{"formula": "Ca2Ga2O5", "sg": "Ima2, orthorhombic", "case": "calcium-site cadmium (Cd_Ca), sublattice concentration 1/8", "xc": "HSEsol", "calculated widest gap near the Fermi level [eV]": 3.879, "calculated gap between filled and empty levels [eV]": 3.879}